DFT results

Within PBEsol, a (10-10) slab of Al<sub>4</sub>Li<sub>5</sub> (P-3m1, #164) (15.4 Å film) is found to have a surface energy of 1.00 J/m2.

A (110) slab of MgS<sub>2</sub>Sn (P4/mmm, #123) (11.2 Å film) was studied in PBE, where its surface energy equals 0.11 J/m2.

Within SevenNet-l3i5 (machine-learned potential), a (11-20) slab of AsP (R3m, #160) (5.4 Å film) is found to have a surface energy of 0.55 J/m2.

Within PBEsol, a (110) slab of AlCo<sub>2</sub>Cu<sub>2</sub> (Imm2, #44) (8.3 Å film) is found to have a surface energy of 1.78 J/m2.

A (001) slab of rutile-type F<sub>2</sub>Mn (8.3 Å film) was studied in PBEsol+U (remark: not the ground state), where its surface energy equals 0.88 J/m2.

A (10-10) slab of hcp Co (13.0 Å film) was studied in MEAM (force field), where its surface energy equals 2.12 J/m2. In experiments on Co (β (HCP), P63/mmc), the mean surface energy is 2.1 J/m².

A (11-20) slab of layered hexagonal AlN (P6<sub>3</sub>/mmc, #194) (6.6 Å film) was studied in PBE, where its surface energy equals 1.98 J/m2.

A (110) slab of BiP<sub>2</sub>SnSr<sub>2</sub> (P4mm, #99) (12.6 Å film) was studied in MACE-MPA-0 (machine-learned potential), where its surface energy equals 0.36 J/m2.

Within revPBE, a (010) slab of beta-NaFeO2-type GeN<sub>2</sub>Zn (9.7 Å film) (remark: doubtful: it includes the strain energy of another functional's geometry) is found to have a surface energy of 1.54 J/m2.

The (100) surface of FeTeS (Pmn21) (5.4 Å film) was studied in AM05 (remark: doubtful), where its surface energy equals 1.07 J/m2.

A (100) slab of Co<sub>2</sub>HfSi<sub>2</sub> (I4/mmm, #139) (5.5 Å film) was studied in MACE-MPA-0 (machine-learned potential), where its surface energy equals 2.42 J/m2.

Within PBEsol, a (010) slab of CoHfNiSi<sub>2</sub> (C2/m, #12) (7.4 Å film) is found to have a surface energy of 2.66 J/m2.

Within MACE-MPA-0 (machine-learned potential), the (11-20) surface of TiP-type HfAs (P63/mmc) (9.4 Å film) is found to have a surface energy of 1.35 J/m2.

Within PBE, the (110) surface of pyrite-type ZnSe2 (Pa-3) (8.8 Å film) (remark: doubtful: it includes the strain energy of another functional's geometry) is found to have a surface energy of 0.22 J/m2.

Within PBEsol, a (111) slab of purple plague (Al<sub>2</sub>Au) (Fm-3m, #225) (17.3 Å film) is found to have a surface energy of 1.21 J/m2.

A (110) slab of Ba<sub>2</sub>Te<sub>3</sub> (I4<sub>1</sub>md, #109) (4.7 Å film) was studied in WC (remark: doubtful), where its surface energy equals 0.41 J/m2.